First-principles data

HSEsol gives the alpha-ferric oxide (112̄0) surface (R3̄c, No. 167) (9.4-Å-thick slab) a theoretical energy gap of 0.44 eV. As measured, bulk Fe2O3 (hematite, R-3c) has a band gap of 2.2 eV.
HSE predicts that the calcium peroxide (001) surface (Immm, No. 71) (11.4-Å-thick slab) has a theoretical energy gap of 3.97 eV.
HSE gives the (10-10) surface of SrLaIn (P63/mmc) (9.7 Å film) a theoretical energy gap of 0.00 eV.
HISS predicts that Ir₂PdGa₃ (P4/mmm, No. 123) has a theoretical energy gap of 0.00 eV.
HSE gives the magnesium orthosilicate (010) surface (Fddd, No. 70) (7.0-Å-thick slab) a theoretical energy gap of 5.05 eV. Experiment gives bulk Mg2SiO4 (forsterite, Pnma) a band gap of 7.8 eV.
HSE gives MgZr4Zn (P4/mmm) a theoretical energy gap of 0.00 eV.
r²SCAN gives the La₂PtAl (112̄0) surface (R3m, No. 160) (13.6-Å-thick slab) a theoretical energy gap of 0.00 eV.
HSE gives the (001) surface of TiNiP (Pnma) (6.9 Å film) a theoretical energy gap of 0.00 eV.